DFT results

crystal  system  method  remark  result
β-Si₃N₄ (0001) with surface densities of 6.0 nm⁻² for NH₂ and 6.0 nm⁻² for NH  Cl atom (bonded to Hf; accepting an H bond from N; one of 3 alike) of intact adsorbed HfCl4, coverage 0.67 per nm²  r²SCAN+rVV10  -  bond length d(Cl-Hf) 2.36 Å; H-to-acceptor distance in the hydrogen bond received from nitrogen 2.59 Å; z coordinate relative to the highest non-hydrogen atom of the slab without adsorbate 2.1 Å
hydroxylated (1̄11) surface of monoclinic HfO₂, bearing 2.3 terminal and 2.3 bridging OH groups per square nanometre  reaction O-H* + TaCl5 → O-TaCl4* + HCl (first ligand exchange), 1.31 nm² cell  r²SCAN+rVV10  other bonds change too; the saddle may be that of another motion  ΔZPE‡ (transition state minus adsorbed state) -0.11 eV; ZPE correction to the apparent activation barrier, measured from the separated reactants -0.08 eV
SF₆ on O-precovered W(110) (half monolayer, threefold hollows, 2×1 periodicity)  coverage 0.88 per nm², reacted: split into SF4 (on W) and 2 × F (on W), 2 S-F bonds opened  r²SCAN+rVV10  not checked against measurements; other products may be lower  reactive chemisorption energy, gas-phase reference (negative = exothermic) -3.87 eV
low-cristobalite SiO₂ (101) facet terminated by single silanols at 4.9/nm²  surface O atom (bonded to Si, and to Ta of the adsorbate; 0.3 Å below the adsorbate-free surface's top heavy atom) beside the adsorbed product of the step O-H* + TaCl5 → O-TaCl4* + HCl, coverage 0.61 per nm²  HSE06 ΔSCF on r²SCAN+rVV10 geometries  its lab check passed, but had no case like this; the product may have lower forms  O 1s core-level binding energy (CLBE, from the surface's pre-adsorption vacuum level, aligned to one measured peak) 537.44 eV; binding energy offset of the oxygen 1s photoemission peak from the substrate's own peak -0.52 eV